Simulation summary

compound, symmetry, system, method, remark, result, expt.
Al2InN3, No. 44, -, r²SCAN, -, unit-cell parameter a 3.211 Å; lattice parameter b 9.716 Å; unit-cell parameter c 4.579 Å; mass density 4.901 g/cm3; ⟨dNN⟩ 1.927 Å; min. Al–1NN distance 1.879 Å, -
GeSb, Fm-3m, on the lattice of AuSb, LAK, -, electronic DOS in a window of about ±0.2 eV centered on the Fermi energy 0.462 states/eV per atom, -
Mo2WNbTa2, No. 65, -, GGA-PBEsol, -, calculated E_gap 0.0 eV, -
Mo2InGaO6, Pm, -, optPBE-vdW, -, electronic DOS in a window of about ±0.4 eV centered on the Fermi energy 0.336 states/eV per atom; max. atomic spin moment ms 1.949 μB, -
PbSe2, I4/mcm, at 1.5 GPa, LAK, -, average volume per atom 28 Å³ per atom, -
Fe2Sr2OS2F2, No. 139, -, HSE, -, magnetic moment per atom 0.9 μB per atom, -
Cu2GaBS4, I-4, -, DFT-LDA, -, average volume per atom 15 Å³ per atom, -
half-Heusler ZrNiGe, F-43m, "+3% biaxial strain in the (001) plane, other dimensions held", LDA (VWN), -, calculated smallest valence-to-conduction band gap at the same k-point 0.927 eV, -
GeSi3, No. 10, -1.5% biaxial strain in the (010) plane, optB88-vdW, -, frequency of the lowest Γ-point optical mode (negative values denote imaginary frequencies) 76.20 cm^-1, -
TaNaN2, No. 166, -, HSE06@PBE, -, calculated smallest valence-to-conduction band gap at the same k-point 3.167 eV, -
ZnMg3Se4, No. 38, +1% biaxial strain in the (010) plane, DD-r2SCANH, -, calculated smallest valence-to-conduction band gap at the same k-point 3.920 eV, -
HHgOF, Pnma, -, DD-RSH-CAM, -, calculated smallest valence-to-conduction band gap at the same k-point 3.698 eV, -
KCsSe, No. 216, -, r²SCAN, -, calculated E_gap 2.2 eV, -
AlCr, No. 221, -, rSCAN, not the ground state, electronic DOS in a window of about ±0.2 eV centered on the Fermi energy 0.324 states/eV per atom; Fermi-surface average of vF 4.291 10⁵ m/s; degree of spin polarisation around EF -57.20 %; max. atomic spin moment ms 2.608 μB, -
Au5La, No. 191, -, GGA-PBEsol, -, ΔHf -0.5 eV atom⁻¹, -
Al3NAs2, No. 156, -, PET-OMat-S (machine-learned potential), -, frequency of the lowest Γ-point optical mode (negative values denote imaginary frequencies) 44.89 cm^-1, -
Na2ClI, No. 122, -, r2SCAN+D3(BJ), doubtful: it includes the strain energy of another functional's geometry, ΔHf -1.8 eV atom⁻¹, -
BSeCl, Amm2, -, r2SCAN+D3(BJ), -, average volume per atom 24 Å³ per atom, -
In2AlGaTe4, I-42m, -, HISS, -, average volume per atom 31 Å³ per atom, -
CsSrBr3, Pnma, -, r²SCAN, -, frequency of the lowest Γ-point optical mode (negative values denote imaginary frequencies) 20.34 cm^-1, -
Ge5SSeTe3, No. 8, +1% biaxial strain in the (001) plane, DFT-LDA, -, E_strain 1.178 meV/atom; average of the two in-plane principal stresses (tension taken as positive) 0.781 GPa, -
Zn3Ge3P3Sb2As, No. 8, -, MACE-MPA-0 (machine-learned potential), -, transverse sound velocity vt of the polycrystalline aggregate 2.233 km s⁻¹; ΘD (elastic) 257.6 K, -
Al2CuAuSe4, No. 82, -, SCAN+rVV10, -, average volume per atom 22 Å³ per atom, -
Ni4CoMn, No. 47, -, AM05, -, magnetic moment per atom 1.2 μB per atom, -
Ru2YLuSi2, No. 99, -, PET-OMat-S (machine-learned potential), -, c44 41.05 GPa; Poisson's ratio (Voigt–Reuss–Hill average) 0.271; polycrystalline longitudinal sound velocity 4.786 km s⁻¹; transverse sound velocity vt of the polycrystalline aggregate 2.682 km s⁻¹; ΘD (elastic) 333.2 K, -
Ca3As2P, No. 189, -, HSE, -, c33 108.4 GPa; c44 32.39 GPa; Poisson's ratio (Voigt–Reuss–Hill average) 0.232; polycrystalline longitudinal sound velocity 5.458 km s⁻¹; transverse sound velocity vt of the polycrystalline aggregate 3.223 km s⁻¹; ΘD (elastic) 360.7 K, -
MgCd3S4, C2/m, -, SevenNet-l3i5 (machine-learned potential), -, average volume per atom 20 Å³ per atom, -
IrNb, No. 65, -, GGA-PBEsol, -, mass density 15.11 g/cm3; ⟨dNN⟩ 2.747 Å; unit-cell parameter a 6.528 Å; lattice parameter b 6.741 Å; unit-cell parameter c 2.848 Å; ⟨d⟩ from the Nb site to its 11 NNs 2.783 Å, "IrNb (L1_0, P4/mmm): density 15.2 g/cm³"
Ti3Ru, Fm-3m, -, r2SCAN-L, "doubtful: the cells may be in different spin or electronic states, so their differences needn't come from the stated change", ΔHf -0.3 eV atom⁻¹, -
AgKF6, No. 166, -, r²SCAN, -, hole effective mass (harmonic mean over directions) 4.005 m₀, -
Zn2AuBa, No. 166, on the lattice of BaPdZn2, r2SCAN+SOC, -, electronic DOS in a window of about ±0.2 eV centered on the Fermi energy 0.622 states/eV per atom; Fermi-surface average of vF 5.292 10⁵ m/s, -
MoMnTa8, No. 2, -, r²SCAN, -, electronic DOS in a window of about ±0.2 eV centered on the Fermi energy 0.880 states/eV per atom, -